When the initial uptake of (1,3-cyclohexadiene)(p-cymene)ruthenium with no inhibitor on bare Ru(0001) vs. a-Al2O3 (7.2 OH/nm²) (at 10 Pa precursor) is calculated with transition-state theory on rev-vdW-DF2//r2SCAN+rVV10 (no better than guessing on published processes) (remark: this method missed its lab check on sticking probabilities; first steps on ideal surfaces, not a film's selectivity; one patch of a glass that a learned potential made; the limits are for a further step that takes 1 s or no time; the slab has a lower form; this approach missed its lab check on selectivity; uptake on Al2O3 may be too low; uptake on Ru(0001) may be too high), the lower bound on the base-10 logarithm of the uptake rate on Ru(0001) relative to Al2O3 at 150 °C is 7.5, the lower bound on the base-10 logarithm of the uptake rate on Ru(0001) relative to Al2O3 at 250 °C is 7.4, the lower bound on the base-10 logarithm of the uptake rate on Ru(0001) relative to Al2O3 at 350 °C is 7.3, the upper bound for the uptake rate on Ru(0001) relative to that on Al2O3, as log10, at 150 °C is 17.2, the upper bound for the uptake rate on Ru(0001) relative to that on Al2O3, as log10, at 250 °C is 17.7 and the upper bound for the uptake rate on Ru(0001) relative to that on Al2O3, as log10, at 350 °C is 18.1.